DFT results

We ran HSE06 (relaxed in HSE06) on N on O's site in amorphous InGaZnO4 of low density (5.24 g/cm³) (at an O site originally bonded to Ga at 1.86 Å, Ga at 1.90 Å, Zn at 2.03 Å, Zn at 2.27 Å) (remark: a learned potential made the glass; not checked against measurements, and a related check on crystals missed; one site in one model; includes a lasting rearrangement of the glass) and found that its (+/0) charge transition level below the CBM is 1.58 eV, its (+/-) charge transition level above the VBM is 1.01 eV and its (+/0) charge transition level above the VBM is 0.91 eV. We ran r²SCAN on a Hf_Si-O_i pair in α-quartz silica (charge -1, C1 symmetry) and found that its bond length r(O–Si) in the defect centre is 1.794 angstrom and its total spin magnetic moment is 1 μ_B.